[r2SCAN] Ag2HfWO6 [R3]: enthalpy of formation = -2.11 eV/atom
[LDA] CsTaCl3 [P6_3/mmc] (remark: doubtful: it includes the strain energy of another functional's geometry): enthalpy of formation = -1.46 eV/atom
[LDA] Cs2CuH4 [I4/mmm] (remark: doubtful: it includes the strain energy of another functional's geometry): enthalpy of formation = -0.12 eV/atom
[r2SCAN] ScTi4Tl5 [P4/mmm] (remark: doubtful: it includes the strain energy of another functional's geometry): enthalpy of formation = 0.00 eV/atom